DFT results

formula; space group; system; functional; remark; result
SrPd4Si4; -; (100) film, ≈8-Å-thick layer with the outermost Pd substituted by Ni, indices in the ordered crystal's lattice basis; SG4; -; near-Fermi-level density of states (DOS, window half-width ≈ 0.2 eV) 0.333 states/eV per atom
HfVGa; -; (100) film, ≈9-Å-thick layer with the outermost Ga substituted by Si, indices in the ordered crystal's lattice basis; DFT (r2SCAN); doubtful; "near-Fermi-level density of states (DOS, window half-width ≈ 0.2 eV) 0.739 states/eV per atom; spin polarisation near the Fermi level 10.22 %; largest single-site spin moment (m_max) 1.631 μ_B"
TaRuGe(11-20) surface; P-6m2, #187; 8.5 Å thick film; hybrid DFT (HSE06); -; near-Fermi-level density of states (DOS, window half-width ≈ 0.2 eV) 0.459 states/eV per atom
Sc2AgGa(110) surface; P4/mmm, #123; 4.7 Å thick film; DFT (LDA); -; near-Fermi-level density of states (DOS, window half-width ≈ 0.2 eV) 1.259 states/eV per atom